DFT results

| Compound | Space group | System | Theory | Remark | Result |
|---|---|---|---|---|---|
| unpassivated Pt(111) surface | - | reaction Et* + H* → C2H6 (ligand's removal by adsorbed hydrogen; following C2H6 → Et* + H*), lateral cell area of 1.07 nm² | r2SCAN+rVV10 | not checked against measurements; its electronic state is in doubt | reaction energy to the separated products 0.69 eV; pre-desorption reaction energy (to adsorbed products) 0.31 eV; energy needed to release the adsorbed product into the gas phase 0.38 eV |
| O vacancy near the o-HfO₂(100)/a-Al₂O₃ interface | - | 2.8 Å into the orthorhombic HfO2 from interface 2, at a site bonded to 4 Hf, Fermi level at the VBM of orthorhombic HfO2, against O2 molecules | HISS | one site in one model; not checked against measurements | E_f (q = +1) 2.24 eV; E_f (q = 0) 6.62 eV; E_f (q = -1) 12.72 eV; E_f (q = -2) 19.10 eV |
| cubic Y₂O₃ | Ia3̄ | germanium–silicon defect pair (Ge_Y–Si_Y), charge +2, C1 symmetry, local vibrational mode: the 2nd highest of 4 found about its light atoms | RPBE at r2SCAN's lattice | its lab check passed, but had no case like this | mode frequency (harmonic) 752 cm-1 |
| Ru | P6₃/mmc | Ti on one Ru site paired with F displaced from the center of a second, vacant Ru site, supercell with 96 lattice sites | r²SCAN | - | Ti–F interatomic distance (most energetically favourable geometry identified) 1.98 Å |